Calculated properties

| Compound | Case | Theory | Remark | Result |
|---|---|---|---|---|
| N dangling bond bonded to two Si, close to the interface of Si3N4 on polar GaN faces | 4.6 Å into amorphous Si3N4 from interface 2 (N face, (000-1), of GaN) | DFT (r2SCAN) | one site in one model; the glass itself may hold the carrier; the same calculation in HSE06 missed its lab check | 0/-1 trap level above the GaN valence band edge 0.82 eV |
| N vacancy plus S close to the interface between Al2O3 and the (0001) face of GaN | in the GaN, 1.5 Å away from interface 1 with Al2O3, gallium face (0001) | TASK | one site in one model; one charge is only metastable; its depth differs with its charge; the same calculation in HSE06 missed its lab check | +1/-1 trap level above the GaN valence band edge 3.81 eV |
| near-interface H interstitial at SiO2 on GaN(1-100) | 1.3 Å into GaN off interface 2, relaxed to 1 N bond(s) at charge +1 and to 3 Ga bond(s) at charge -1 | TASK | one site in one model; a metastable level in HSE06; the H stays a proton, with its electrons on the stack's own atoms; its depth differs with its charge; the same calculation in HSE06 missed its lab check | 0/-1 trap level above the GaN valence band edge 2.41 eV |
| N vacancy close to the GaN(0001)/Al2SiO5 interface | in the GaN, 1.5 Å away from interface 1 with Al2SiO5, gallium face (0001) | hybrid DFT (HSE06) | one site in one model; the defect moves or rebonds away from this site; includes a wider rearrangement of the stack; this method missed its lab check | +3/+1 trap level above the GaN valence band edge 2.38 eV |
| Al vacancy near the interface of pseudomorphic Al0.5Ga0.5N on GaN(0001) | interface 2: N-polar GaN(000-1) in contact with Al0.5Ga0.5N, site 1.0 Å into Al0.5Ga0.5N with 4 N neighbours | DFT (r2SCAN) | one site in one model; the defect moves or rebonds away from this site; not converged with the cell's size; the same calculation in HSE06 missed its lab check | +3/0 trap level above the GaN valence band edge 0.01 eV |
| Ga-site vacancy close to the HfO2/GaN(0001) interface | 6.1 Å into the GaN from interface 1 (Ga-face (0001) GaN against HfO2), site bonded to 4 N | TASK | one site in one model; the same calculation in HSE06 missed its lab check | 0/-1 trap level above the GaN valence band edge 0.86 eV |